| formula | symmetry | method | result |
|---|---|---|---|
| Ti2Fe3Sb2 | R3m | PBEsol | elastic constant C13 118.1 GPa; elastic constant C33 308.0 GPa; elastic constant C44 103.3 GPa; Poisson's ratio (Hill average) 0.271; longitudinal speed of sound in a polycrystal 6.213 km/s; transverse speed of sound in a polycrystal 3.483 km/s |
| CoAg2Al2 | I4mm | PBEsol | elastic constant C13 119.8 GPa; elastic constant C33 135.5 GPa; elastic constant C44 68.77 GPa; largest spin moment on one atom 0.404 μB; Poisson's ratio (Hill average) 0.363; longitudinal speed of sound in a polycrystal 4.835 km/s |